We ran r2SCAN ΔSCF on r2SCAN+rVV10 geometries on an O atom (in a molecule with no bond to the surface; bonded to H and C; accepting an H bond from O, donating an H bond to O) of intact adsorbed hexafluoroacetylacetone (enol) on α-cristobalite SiO2(101) surface with 4.9 single silanol groups per nm² (at a coverage of 0.61/nm²) (remark: its lab check passed, but had no case like this) and found that its O 1s XPS binding energy referred to the vacuum level of the surface before adsorption and calibrated to a single measured peak is 540.51 eV, its O 1s core-level shift with respect to the substrate line is 2.54 eV, its O 1s core-level shift excluding final-state screening, relative to the same line of the substrate is 2.56 eV and its core-hole screening contribution to the O 1s BE shift relative to the substrate signal is -0.02 eV.